{"compound": "Sc6MnAs2", "space_group": "P-62m", "system": "(10-10) surface, 12.5 Å film", "method": "r2SCAN", "specific surface energy [J m-2]": 1.10}
{"compound": "(010) Ag2SnTe3 surface", "space_group": "Fdd2", "system": "6.8 Å film", "method": "HSE06", "theoretical band gap [eV]": 0.00, "observed": "bulk Ag2SnTe3 (phase not stated): band gap 0.08 eV (electrical)"}
{"compound": "ZrPdIn5", "space_group": "P4/mmm", "system": "Ni substituting for Pd, 25% Ni", "method": "r2SCAN", "length of lattice vector a [angstrom]": 4.583, "lattice constant c [angstrom]": 7.290, "average nearest-neighbor distance at the 8-coordinate dopant site [angstrom]": 2.685, "relative change in mean atomic volume [%]": -1.305}
{"compound": "MoO2", "space_group": "Fm-3m", "method": "r2SCAN", "highest spin moment of any atom [μ_B]": 1.458}
{"compound": "Hf5C4N", "space_group": "I4/m", "system": "(001) surface, 9.2 Å film", "method": "r²SCAN+SOC", "remark": "doubtful: it includes the strain energy of another functional's geometry", "specific surface energy [J m-2]": 1.84}
{"compound": "La4Sc", "system": "(110)-cut slab, about 8 Å thick ({100} on the underlying cubic axes), with Gd for the outermost La", "method": "HSE06", "net magnetization [μB/atom]": 4.54}
{"compound": "CaYAu2Ga4", "space_group": "Amm2", "system": "neutral gallium vacancy (V_Ga) (site 1 of 2), 32-atom cell", "method": "r2SCAN", "average outward movement of the atoms coordinating the defect site [angstrom]": -0.011, "largest displacement magnitude among host-lattice atoms [angstrom]": 0.199}
{"compound": "Mg4IrZn", "space_group": "I4/m", "system": "silver atom occupying an iridium lattice site (Ag_Ir), 1 in 10", "method": "r²SCAN+rVV10", "remark": "doubtful", "ΔE_sub [eV]": 1.09}